Al$_{2}$Cu in C2/m, no. 12, (100) surface plane, 15.9 Å film; DFT-PBEsol; DOS near E$_{F}$ (about ±0.2 eV) 0.387 states/eV per atom
TaNbC$_{2}$ in P$\bar{6}$m2, no. 187, (11$\bar{2}$0) surface plane, 9.1 Å film; DFT-PBE; DOS near E$_{F}$ (about ±0.2 eV) 0.549 states/eV per atom
TaN, (11$\bar{2}$0)-oriented slab, about 7 Å thick, with V for the outermost Ta; DFT-PBE; DOS near E$_{F}$ (about ±0.2 eV) 0.326 states/eV per atom; spin polarization near the Fermi level 19.43 %; highest spin moment of any atom 1.466 μ_B
YLiSi in P$\bar{6}$2m, no. 189; DFT-PBEsol (remark: doubtful); DOS near E$_{F}$ (about ±0.2 eV) 0.106 states/eV per atom
PbSiGe$_{2}$ in R3m, no. 160; DFT (LDA); DOS near E$_{F}$ (about ±0.2 eV) 0.123 states/eV per atom
SnCu, (10-10) film, about 7 Å thick; DFT-PBE; DOS near E$_{F}$ (about ±0.2 eV) 0.519 states/eV per atom
B2 RuAl, (110) surface plane, 6.3 Å film; DFT-PBE; DOS near E$_{F}$ (about ±0.2 eV) 0.929 states/eV per atom
RuPt in P$\bar{6}$m2, no. 187, (11$\bar{2}$0) surface plane, 6.8 Å film; DFT-PBEsol; DOS near E$_{F}$ (about ±0.2 eV) 1.499 states/eV per atom